First-principles data

Crystal & Space group & Functional & Remark & K2YBiS4–K2YBiSe4 mixing energy (P2/m endmembers as reference) [meV/atom] \\
\hline
BiK2S2Se2Y & P2/m, no. 10 & r2SCAN+D3(BJ)-ATM & doubtful: it includes the strain energy of another functional's geometry & 5.09 \\